Computed values

Calculations on the reaction 2 Ru(tmm)(CO)3(g) + 3 SiH4(g) → Ru2Si3(s) + 4 C2H2(g) + 6 CO(g) + 8 H2(g) (tmm: trimethylenemethane) with RPBE//rev-vdW-DF2 (remark: this method missed its lab check, putting depositions too far uphill) yield an electronic reaction energy of 9.87 eV, a reaction free energy with each gas at 1 bar (200 °C) of 0.19 eV, a reaction free energy with each gas at 1 bar (300 °C) of -1.57 eV and a reaction free energy with each gas at 1 bar (400 °C) of -3.35 eV. Calculations on a surface Ga atom (bonded to 4 O, and to N of the adsorbate; 0.8 Å below the adsorbate-free surface's top heavy atom) beside intact adsorbed Zr(NMe2)4 on amorphous InGaZnO₄ surface at a coverage of 6.9 OH per nm² (coverage 0.86 per nm²) with r²SCAN ΔSCF on r²SCAN+rVV10 geometries (remark: its lab check passed, but had no case like this; one small patch, and a learned potential made the glass; the surface is metastable, as it has a lower form; at best metastable, as a reacted form is lower) yield a core-level Ga 2p3/2 binding-energy shift (relative to the substrate's own line) of 0.01 eV, an initial-state part of the Ga 2p3/2 shift (relative to the substrate's own line) of -0.19 eV and a final-state (screening) part of the Ga 2p3/2 shift (relative to the substrate's own line) of 0.20 eV.